| compound | case | theory | remark | result |
|---|---|---|---|---|
| an O vacancy with 2 N in place of 2 O beside it near the interface of orthorhombic Hf0.5Zr0.5O2(100) on amorphous Al2O3 | 0.7 Å into the amorphous Al2O3 from interface 1 | HSE06 | one site in one model; a metastable level; this method missed its lab check | (+2/+1) charge transition level above the VBM of orthorhombic Hf₀.₅Zr₀.₅O₂ 2.77 eV; (+1/0) charge transition level above the VBM of orthorhombic Hf₀.₅Zr₀.₅O₂ 2.30 eV |
| an O vacancy near the interface of orthorhombic Hf0.5Zr0.5O2(100) on amorphous SiO2 | 1.8 Å into the orthorhombic Hf0.5Zr0.5O2 from interface 1 | TASK | one site in one model; the same calculation in HSE06 missed its lab check | (0/-2) charge transition level above the VBM of orthorhombic Hf₀.₅Zr₀.₅O₂ 4.82 eV |